First-principles data

Task: estimate the transition-state theory on r2SCAN+rVV10 (no better than guessing on published processes) result for the initial uptake of RuO4 after the inhibitor 1,3-dimethylimidazol-2-ylidene (100 Pa; a full layer wherever it stays) on bare Ru(0001) versus amorphous SiO2 with 4.1 OH per nm² (precursor at 10 Pa) (remark: this method missed its lab check on sticking probabilities; first steps on ideal surfaces, not a film's selectivity; one patch of a glass that a learned potential made; the limits are for a further step that takes 1 s or no time; the slab has a lower form; this approach missed its lab check on selectivity; uptake on Ru(0001) may be too high; uptake on SiO2 may be too high).
Answer: lower bound on the base-10 logarithm of the uptake rate on Ru(0001) relative to SiO2 at 350 °C 9.1 and orders of magnitude by which uptake on Ru(0001) is faster than on SiO2 at 350 °C, upper limit 21.1